First-principles data

formula; space group; system; theory; result
m-HfO2; -; complex formed by a La-for-Hf substitution and a Ta-for-Hf substitution (La_Hf–Ta_Hf), charge -1, spin 1/2, about C1 symmetry, nucleus: O with 3 Hf at 2.07 to 2.34 Å, 1 Ta at 2.25 Å and 1 O at 2.38 Å, 2.25 Å from the atom with the most spin; HSE06; "¹⁷O isotropic hyperfine coupling constant 0.18 MHz; uniaxial hyperfine constant b of the oxygen-17 nucleus (A∥ = a + 2b) -3.52 MHz; integrated spin magnetization in the atom's Voronoi volume 0.036 electrons; p contribution to the site's PAW-sphere spin magnetisation 0.006 electrons"
monoclinic ZrO2; -; complex formed by a Sc-for-Zr substitution and an O-site vacancy (Sc_Zr–V_O), charge 0, spin 1/2, on the O site with 3 Zr at a mean 2.09 Å, about C1 symmetry, nucleus: O with 4 Zr at 2.11 to 2.28 Å, 4.97 Å from the atom with the most spin; HSE06; "¹⁷O isotropic hyperfine coupling constant -6.30 MHz; uniaxial hyperfine constant b of the oxygen-17 nucleus (A∥ = a + 2b) -1.20 MHz; integrated spin magnetization in the atom's Voronoi volume 0.009 electrons; net s-electron spin within the atom's projector augmented-wave sphere 0.001 electrons; p contribution to the site's PAW-sphere spin magnetisation 0.004 electrons"
HfSiO4; I41/amd; Ti on Hf's site, charge -1, spin 1/2, about D2d symmetry, nucleus: O with 1 Si at 1.61 Å, 1 Hf at 2.08 Å and 1 Ti at 2.27 Å, 2.27 Å from the atom with the most spin, mean of 4 alike; DD-PBE0 on HSE06 geometries; "¹⁷O isotropic hyperfine coupling constant 1.86 MHz; uniaxial hyperfine constant b of the oxygen-17 nucleus (A∥ = a + 2b) -0.39 MHz; ¹⁷O NQCC -2.94 MHz; integrated spin magnetization in the atom's Voronoi volume -0.001 electrons"
cassiterite (SnO2); -; complex formed by a Ga-for-Sn substitution and H at an interstitial site (Ga_Sn–H_i), charge +1, spin 1/2, about C1 symmetry, nucleus: O with 2 Sn at 2.18 Å, 1 Ga at 2.25 Å and 1 H at 2.45 Å, with the most spin; PBEsol on HSE06 geometries; "¹⁷O isotropic hyperfine coupling constant -16.8 MHz; uniaxial hyperfine constant b of the oxygen-17 nucleus (A∥ = a + 2b) -63.8 MHz; ¹⁷O NQCC -2.92 MHz; integrated spin magnetization in the atom's Voronoi volume 0.451 electrons"